Calculated properties

formula & symmetry & case & functional & remark & length of the most stretched Al–Al bond at 12% compressive strain [Å] & length of the most stretched Al–Al bond at 14% compressive strain [Å] & length of the most stretched Al–Al bond at 16% compressive strain [Å] & length of the most stretched Al–Al bond at 18% compressive strain [Å] & length of the most stretched Al–Al bond at 20% compressive strain [Å] & length of the most stretched Al–Al bond at 22% compressive strain [Å] \\
\hline
platinum dialuminide & Fm$\bar{3}$m, cubic & fluorite, under uniaxial compressive stress in the [100] direction & DFT-r2SCAN & past the first instability in r2SCAN & 3.085 & 3.106 & 3.130 & 3.157 & 3.186 & 3.210 \\